Computed values

Ba3Al2Si2 (space group Immm) by r²SCAN -> density 3.92 g/cm3, formation energy ΔE_cp relative to the most competing phases -20 meV atom⁻¹, cohesive energy 3.69 eV per atom, electronic density of states at the Fermi level N(E_F) 0.40 per eV per atom
Sc2Mg2Zr (space group I4/mmm) by r²SCAN -> surface energy weighted by Wulff facet area fractions 1.18 J m-2, area fraction of the dominant facet family in the Wulff shape 34.6 %, flatness of the crystal's equilibrium form 1.22, crystal elongation from the Wulff construction 1, Wulff crystal sphericity 0.93, formation energy E_f of 5 nm NPs 0.238 eV per atom
Pb16Zr12Ti3RuO48 (space group P1), (110) surface by r²SCAN (remark: perhaps lowered by a distortion) -> E_surf 1.14 J m-2
Er3Fe4Ge4 (space group Immm) by r²SCAN -> average volume per atom 17.3 Å^3/atom